First-principles data

methylated amorphous SiO2 as a model for SiOCH, with 2.8 Si–CH3 nm⁻² and 1.4 OH nm⁻², butylamine adsorbed, surface cell area 1.45 nm² / transition-state theory on ωB97M-V//r2SCAN+rVV10 (remark: not checked against measurements; one patch of a glass that a learned potential made; the slab may have a lower form) / Arrhenius activation energy for molecular desorption (250 °C) 0.94 eV / log10 of the rate constant for non-dissociative desorption in s⁻¹ at 150 °C 6.7 / log10 of the rate constant for non-dissociative desorption in s⁻¹ at 250 °C 8.9 / log10 of the rate constant for non-dissociative desorption in s⁻¹ at 350 °C 10.3 / log10 of the rate constant for non-dissociative desorption in s⁻¹ at 450 °C 11.4
a-Si3N4 with an areal density of 4.3 per nm² for NH2 and 4.3 per nm² for NH, benzotriazole adsorbed, surface cell area 1.16 nm² / transition-state theory on optB88-vdW//r2SCAN+rVV10 (remark: not checked against measurements; one patch of a glass that a learned potential made; the slab has a lower form) / Arrhenius activation energy for molecular desorption (250 °C) 1.09 eV / log10 of the rate constant for non-dissociative desorption in s⁻¹ at 150 °C 4.1 / log10 of the rate constant for non-dissociative desorption in s⁻¹ at 250 °C 6.7 / log10 of the rate constant for non-dissociative desorption in s⁻¹ at 350 °C 8.3 / log10 of the rate constant for non-dissociative desorption in s⁻¹ at 450 °C 9.5